Simulation summary

L12 HfRh$_{3}$
functional: GGA-PBEsol
a: 3.889 Å
mass per unit volume: 13.76 g/cm³
average nearest-neighbor distance: 2.750 Å
observed: a = 3.911 Å (Cu3Au type)

Ba2YTaF12 in C222, +2% uniaxial strain along [010]
functional: GGA-PBEsol
a: 7.690 Å
lattice parameter b: 11.61 Å
unit-cell parameter c: 5.483 Å
mass per unit volume: 5.239 g/cm³
average nearest-neighbor distance: 2.138 Å
d$_{min}$(Ba–first shell): 2.615 Å

CdSnO$_{3}$ in C2/m, ε$_{biax}$ = -2.4% in the (100) plane
functional: GGA-PBEsol
a: 12.25 Å
lattice parameter b: 3.179 Å
unit-cell parameter c: 7.163 Å
mass per unit volume: 6.952 g/cm³
average nearest-neighbor distance: 2.053 Å
d$_{min}$(O–first shell): 1.980 Å
observed: unstrained CdSnO3 (perovskite type, Pnma): density = 7.615 g/cm³ (X-ray cell volume)

Hf$_{2}$SiN$_{4}$ in Fd-3m, ε$_{biax}$ = +1% in the (111) plane
functional: r²SCAN
a: 8.665 Å
mass per unit volume: 9.007 g/cm³
average nearest-neighbor distance: 1.936 Å
d$_{min}$(Hf–first shell): 2.187 Å
maximum distance from Hf to its first-shell neighbors: 2.190 Å
(111) out-of-plane strain: -0.596 %

ordered GaP$_{0.75}$As$_{0.25}$ in Cm, uniaxially strained by +1.5% along [010]
functional: GGA-PBE
a: 13.03 Å
lattice parameter b: 3.995 Å
unit-cell parameter c: 6.783 Å
mass per unit volume: 4.272 g/cm³
average nearest-neighbor distance: 2.394 Å
d$_{min}$(P–first shell): 2.373 Å

ReSTe in P-6m2
functional: PBE+D3(BJ)
a: 3.310 Å
unit-cell parameter c: 12.73 Å
mass per unit volume: 9.509 g/cm³
average nearest-neighbor distance: 2.555 Å
d$_{min}$(Re–first shell): 2.398 Å
maximum distance from Re to its first-shell neighbors: 2.712 Å

Hf$_{3}$TiCN$_{3}$ in P4mm, ε$_{biax}$ = -2% in the (110) plane
functional: r²SCAN
a: 3.162 Å
unit-cell parameter c: 8.786 Å
mass per unit volume: 12.05 g/cm³
average nearest-neighbor distance: 2.145 Å
d$_{min}$(C–first shell): 2.112 Å
maximum distance from C to its first-shell neighbors: 2.268 Å

Na$_{2}$CuNbO$_{4}$ in P-6m2
functional: GGA-PBE
a: 3.493 Å
unit-cell parameter c: 10.48 Å
mass per unit volume: 3.994 g/cm³
average nearest-neighbor distance: 2.033 Å

P$_{4}$S$_{5}$ in P2$_{1}$/m, P = 3 GPa
functional: r2SCAN+D3(BJ)
a: 6.109 Å
lattice parameter b: 10.28 Å
unit-cell parameter c: 6.349 Å
mass per unit volume: 2.626 g/cm³
average nearest-neighbor distance: 2.096 Å
d$_{min}$(P–first shell): 2.088 Å
observed: P4S5 (β, P21/m) at ambient pressure: density = 2.26 g/cm³ (single crystal, X-ray density, X-ray diffraction)

NbSiC$_{2}$ in P3m1, ε$_{biax}$ = -1.6% in the (0001) plane
functional: GGA-PBE
a: 3.170 Å
unit-cell parameter c: 16.70 Å
mass per unit volume: 4.969 g/cm³
average nearest-neighbor distance: 1.957 Å
d$_{min}$(C–first shell): 1.902 Å
maximum distance from C to its first-shell neighbors: 2.167 Å

NaFeNb2O6 in P4/mmm, at 5 GPa
functional: GGA-PBE
a: 3.938 Å
unit-cell parameter c: 7.873 Å
mass per unit volume: 4.905 g/cm³
average nearest-neighbor distance: 2.128 Å
d$_{min}$(Fe–first shell): 2.747 Å
maximum distance from Fe to its first-shell neighbors: 2.784 Å

AuAg$_{2}$PdIn in R3m, ε$_{biax}$ = -3.6% in the (0001) plane
functional: r²SCAN
a: 2.919 Å
unit-cell parameter c: 35.21 Å
mass per unit volume: 12.15 g/cm³
average nearest-neighbor distance: 2.840 Å
d$_{min}$(Au–first shell): 2.919 Å
maximum distance from Au to its first-shell neighbors: 3.024 Å

BiSbO4 in Cmmm, -0.8% biaxial strain in the (001) plane
functional: GGA-PBEsol
a: 7.083 Å
lattice parameter b: 7.282 Å
unit-cell parameter c: 3.294 Å
mass per unit volume: 7.715 g/cm³
average nearest-neighbor distance: 2.050 Å
d$_{min}$(Bi–first shell): 2.292 Å

AgAlTi$_{2}$O$_{6}$ in P4/mmm
functional: GGA-PBE
a: 3.860 Å
unit-cell parameter c: 7.570 Å
mass per unit volume: 4.808 g/cm³
average nearest-neighbor distance: 2.042 Å

SiIn in I-4m2, P = 1.5 GPa
functional: GGA-PBEsol
a: 5.285 Å
unit-cell parameter c: 2.893 Å
mass per unit volume: 5.873 g/cm³
average nearest-neighbor distance: 2.740 Å
d$_{min}$(Si–first shell): 2.740 Å
maximum distance from Si to its first-shell neighbors: 2.893 Å

Co3Pt2Cu3 in P4mm, -2% biaxial strain in the (001) plane
functional: GGA-PBEsol
a: 3.572 Å
unit-cell parameter c: 7.445 Å
mass per unit volume: 13.24 g/cm³
average nearest-neighbor distance: 2.496 Å
d$_{min}$(Co–first shell): 2.446 Å
maximum distance from Co to its first-shell neighbors: 2.679 Å